DFT results

| compound | symmetry | case | method | remark | enthalpy of formation [eV/atom] | experimental value |
|---|---|---|---|---|---|---|
| Y2RuZnC | P4/mmm | - | r2SCAN-L | doubtful: it includes the strain energy of another functional's geometry | -0.5 | - |
| ordered Ba0.5Sr0.5O2 | P-1 | 2 + 2 superlattice | DFT (r2SCAN) | - | -2.1 | - |
| Cd3MgSe2S2 | R3m | 4 + 4 superlattice | r2SCAN+D4 | doubtful: it includes the strain energy of another functional's geometry | -1.0 | - |
| Ta2W | P4/mmm | - | MS-B86bl | doubtful: it includes the strain energy of another functional's geometry | -0.1 | - |
| Ta2Nb2C3 | R3m | 4 + 4 superlattice | PET-OMat-S (machine-learned potential) | - | -0.6 | - |
| Pt2AuIn | I4/mmm | - | DFT (PBEsol) | - | -0.3 | - |
| TiCo2As2 | P-3m1 | - | DFT (r2SCAN) | - | -0.4 | - |
| tetragonal GeP | I4mm | - | SOGGA | - | 0.0 | GeP (C2/m): formation enthalpy = -21 kJ/mol (298.15 K) |
| ordered Nb2Co2In0.5Ga0.5 | Pmc21 | 2 + 2 superlattice | MACE-MPA-0 (machine-learned potential) | - | -0.2 | - |
| Pd3Ag2Sb | Cmmm | - | PET-MAD-S 1.6 (machine-learned potential) | - | -0.2 | - |
| Cd2HfAlPd4 | P4/nmm | 2 + 2 superlattice | DFT (r2SCAN) | - | -0.6 | - |
| ordered Ba0.5Sr0.5Se0.25S0.25Te0.5 | Pmm2 | 1 + 1 superlattice | hybrid DFT (HSE06) | - | -2.1 | - |